Simulation summary

optB88-vdW gives a neutral tungsten-on-niobium antisite in Nb₃W₅ (space group Im3̄m) (32-atom cell) a mean density of states in a window of roughly ±0.4 eV centred on EF of 0.504 states/eV per atom.
r2SCAN meta-GGA predicts that a neutral hafnium vacancy (next to 1 Cu and 7 Zn) in Hf₆CuZn₅ (space group C2/m) (24-atom cell) has a mean density of states in a window of roughly ±0.4 eV centred on EF of 0.781 states/eV per atom.
r2SCAN+SOC gives a neutral vanadium-on-niobium antisite in NbVMo₂ (space group Fm3̄m) (32-atom cell) a mean density of states in a window of roughly ±0.4 eV centred on EF of 0.750 states/eV per atom.
r2SCAN meta-GGA gives a neutral hydrogen interstitial in V₄C₃ (space group Cmmm) (28-atom cell) a mean density of states in a window of roughly ±0.4 eV centred on EF of 0.552 states/eV per atom.
DFT (PBEsol) predicts that a neutral bismuth-on-magnesium antisite (site 3 of 5) in Mg₁₄InBi (space group P4/mmm) (32-atom cell) has a mean density of states in a window of roughly ±0.4 eV centred on EF of 0.423 states/eV per atom.
DFT (PBEsol) gives rhodium replacing molybdenum in MoP₂ (molybdenum diphosphide) (space group Cmc2₁) (1 in 12) (remark: doubtful: the average over energy may be far from the value at the Fermi level itself, and can even change the other way) a mean density of states in a window of roughly ±0.4 eV centred on EF of 0.201 states/eV per atom.
BEEF-vdW gives La₃Zn₂CdGa₉ (space group F222) a mean density of states in a window of roughly ±0.4 eV centred on EF of 0.379 states/eV per atom and an alloy formation enthalpy from the I4̄m2 parent compounds LaZnGa₃ and LaCdGa₃ of 0.810 meV atom⁻¹.
r2SCAN meta-GGA gives a neutral Co vacancy in TiTaCo2 (space group P4/mmm) (32-atom cell) a mean density of states in a window of roughly ±0.4 eV centred on EF of 0.744 states/eV per atom.